{"compound": "Rh interstitial in a-Ge2As3Se5", "system": "charge +3, mean over cells' lowest sites", "method": "r²SCAN", "remark": "this method missed its lab check; a learned potential made the glass; the guest binds to a flaw of the glass in some cells", "first-neighbour distance of the Rh atom [Å]": 2.46}
{"compound": "Si", "space_group": "Fd-3m, cubic", "system": "substitutional Rh on the Si site at a perfect screw dislocation, Burgers vector 1/2⟨110⟩, line along ⟨110⟩, core structure: glide set, reconstructed with a double period, one defect per 15.4 Å of line", "method": "r²SCAN", "distance between rhodium and its closest atom in the bulk, charge +1 [Å]": 2.33, "Löwdin charge of Rh in the bulk, charge state +1 [e]": 0.17}